An Ag-for-Zn substitution (site 2 of 2) in ordered Cd0.4Hg0.2Zn0.4S (R3m, No. 160) (substitution level 1/8) was studied in r²SCAN, where its lattice constant a equals 4.017 Å, its lattice constant c equals 49.86 Å, its mean distance from the doped site to its 4 nearest neighbours equals 2.527 Å and its change in volume per atom equals 0.602 %.
An Al-for-Sn substitution (site 1 of 3) in Sn3CuO4 (P4mm, No. 99) (substitution level 1/12) was studied in rev-vdW-DF2, where its lattice constant a equals 3.855 Å, its lattice constant c equals 9.006 Å, its mean distance from the doped site to its 4 nearest neighbours equals 1.835 Å and its change in volume per atom equals 0.471 %.
Within r²SCAN, SnSi13 (R3) is found to have a lattice constant a of 10.32 Å and a lattice constant c of 9.561 Å.
Within PBE+D3(BJ), ordered W0.5Mo0.5Se2 (Pmma, No. 51) is found to have a lattice constant a of 12.76 Å, a lattice constant b of 3.280 Å, a lattice constant c of 5.682 Å, a density of 8.320 g/cm³, a mean distance to the nearest neighbour of 2.531 Å and a mean spacing of the layers of 6.378 Å.
Within LDA, ordered PtGe0.5Si0.5 (Pmn2_1, No. 31) is found to have a lattice constant a of 3.606 Å, a lattice constant b of 5.669 Å, a lattice constant c of 5.965 Å, a density of 13.37 g/cm³, a mean distance to the nearest neighbour of 2.441 Å and a shortest distance between two atoms of 2.405 Å.
A P-for-Te substitution (next to 1 Li, 2 Sc and 1 Te) in ScLiTe4 (P2_1/c, No. 14) (substitution level 1/16) was studied in GGA-PBEsol, where its lattice constant a equals 6.935 Å, its lattice constant b equals 6.903 Å, its lattice constant c equals 6.823 Å, its mean distance from the doped site to its 4 nearest neighbours equals 2.593 Å and its change in volume per atom equals -2.512 %.
Within GGA-PBEsol, a Te-for-As substitution in Sr3RbAsSe2 (P4/mmm, No. 123) (substitution level 1/4) is found to have a lattice constant a of 6.453 Å, a lattice constant c of 6.118 Å, a mean distance from the doped site to its 6 nearest neighbours of 3.314 Å and a change in volume per atom of 1.644 %.
A Zn-for-In substitution (site 1 of 2) in ordered In0.75Ga0.25Te (P-1, No. 2) (substitution level 1/12) was studied in r²SCAN, where its lattice constant a equals 4.338 Å, its lattice constant b equals 7.460 Å, its lattice constant c equals 7.498 Å, its mean distance from the doped site to its 6 nearest neighbours equals 2.958 Å and its change in volume per atom equals -1.561 %.
NbSiC2 (R3m) was studied in GGA-PBEsol, where its lattice constant a equals 3.185 Å, its lattice constant c equals 16.59 Å, its density equals 4.957 g/cm³, its mean distance to the nearest neighbour equals 1.954 Å and its shortest distance between two atoms equals 1.914 Å.
SnZrS2Se2 (Pm, No. 6) was studied in PBE+D3(BJ), where its lattice constant a equals 5.927 Å, its lattice constant b equals 3.692 Å, its lattice constant c equals 6.557 Å, its density equals 5.001 g/cm³, its mean distance to the nearest neighbour equals 2.581 Å and its β of the conventional cell equals 91.46 °.
Au substituting for Cd in CaCdZn (Ima2) (25% Au) was studied in GGA-PBE, where its lattice constant a equals 4.724 Å, its lattice constant b equals 7.998 Å, its lattice constant c equals 7.485 Å, its mean distance from the doped site to its 10 nearest neighbours equals 3.094 Å and its change in volume per atom equals -2.332 %.
YCN (C2/m) was studied in r²SCAN, where its lattice constant a equals 6.532 Å, its lattice constant b equals 3.755 Å, its lattice constant c equals 6.954 Å, its density equals 4.488 g/cm³, its mean distance to the nearest neighbour equals 1.698 Å and its β of the conventional cell equals 94.31 °.
A Sb-for-Ge substitution in GeBi2Te4 (R-3m, No. 166) (substitution level 1/4) was studied in rev-vdW-DF2, where its lattice constant a equals 4.407 Å, its lattice constant c equals 41.02 Å, its mean distance from the doped site to its 6 nearest neighbours equals 3.104 Å and its change in volume per atom equals 1.124 %.
LiBiO3 (lithium bismuthate) (R-3c, No. 167) was studied in GGA-PBEsol, where its lattice constant a equals 5.404 Å, its lattice constant c equals 14.22 Å, its density equals 7.308 g/cm³, its mean distance to the nearest neighbour equals 1.952 Å and its mean distance from Li to its 3 nearest neighbours equals 1.912 Å.
A Cl-for-Se substitution in ordered InSe0.5S0.5 (P-6m2, No. 187) (substitution level 1/8) was studied in PBE+D3(BJ), where its lattice constant a equals 3.944 Å, its lattice constant c equals 16.49 Å, its mean distance from the doped site to its 3 nearest neighbours equals 2.737 Å and its change in volume per atom equals -0.058 %.
Within GGA-PBE, SnMgP2 (P3m1, No. 156) is found to have a lattice constant a of 4.173 Å and a lattice constant c of 6.819 Å.
Ge5C (I-4m2, No. 119) was studied in GGA-PBEsol, where its lattice constant a equals 3.747 Å, its lattice constant c equals 16.15 Å, its density equals 5.493 g/cm³, its mean distance to the nearest neighbour equals 2.269 Å and its shortest distance between two atoms other than H equals 2.145 Å.
A Si-for-Ga substitution in GaAs (gallium(III) arsenide) (P3m1, No. 156) (substitution level 1/18) was studied in GGA-PBEsol, where its lattice constant a equals 4.028 Å, its lattice constant c equals 6.576 Å, its mean distance from the doped site to its 4 nearest neighbours equals 2.412 Å and its change in volume per atom equals 0.456 %.
Within GGA-PBE, Al substituting for Ge in GeSi2N4 (I-42d) (1 in 4) is found to have a lattice constant a of 6.584 Å, a lattice constant c of 6.685 Å, a mean distance from the doped site to its 4 nearest neighbours of 1.878 Å and a change in volume per atom of 0.088 %.
ordered Hf0.25Ti0.75N (Pm-3m, No. 221) was studied in r²SCAN, where its lattice constant a equals 4.326 Å.
A B-for-C substitution in ordered Hf0.5Ti0.5C (R-3m, No. 166) (substitution level 1/14) was studied in r²SCAN, where its lattice constant a equals 3.192 Å, its lattice constant c equals 15.54 Å, its mean distance from the doped site to its 6 nearest neighbours equals 2.298 Å and its change in volume per atom equals 0.784 %.
A C-for-N substitution (site 1 of 2) in Sc5N4P (R-3m, No. 166) (substitution level 1/16) was studied in GGA-PBE, where its lattice constant a equals 3.244 Å, its lattice constant c equals 42.02 Å, its mean distance from the doped site to its 6 nearest neighbours equals 2.269 Å and its change in volume per atom equals 0.590 %.
Within GGA-PBEsol, ordered Mg0.5Zn0.5O (P3m1, No. 156) is found to have a lattice constant a of 3.267 Å and a lattice constant c of 5.129 Å.
Within r²SCAN, ordered GaAs0.25P0.25Sb0.5 (Pm, No. 6) is found to have a lattice constant a of 6.790 Å, a lattice constant b of 4.120 Å and a lattice constant c of 7.132 Å.